crystal & symmetry & method & r2SCAN+SOC band gap [eV] \\
\hline
CdAs & Pbca, orthorhombic & r2SCAN with spin-orbit coupling & 0.40 \\
Bi2Sn2Te5 & P-3m1, trigonal & r2SCAN with spin-orbit coupling & 0.00 \\
KNaHgSn & P21/m & r2SCAN with spin-orbit coupling & 0.00 \\
AlB2-type hafnium diboride & P6/mmm, hexagonal & r2SCAN with spin-orbit coupling & 0.00 \\